Compound & Space group & Case & Functional & Remark & Surface energy [J/m²] \\
\hline
rhombohedral GaInO$_{3}$ (gallium indium oxide) & R-3, #148 & (0001) slab, 14.1 Å thick layer & DFT (PBE) & doubtful: it includes the strain energy of another functional's geometry & 1.09 \\
TaNb2N3 & Cm & (010) surface, 4.4 Å film & DFT (r2SCAN) & doubtful: it includes the strain energy of another functional's geometry & 3.31 \\
rhombohedral dibarium nitride & R-3m, #166 & (11-20) slab, 10.1 Å thick layer & DFT (PBE) & - & 0.26 \\
orthorhombic CePtSi$_{2}$ (cerium platinum silicide) & Cmcm, #63 & (0 0 1) slab, 4.2 Å thick layer & DFT (PBE) & - & 1.31 \\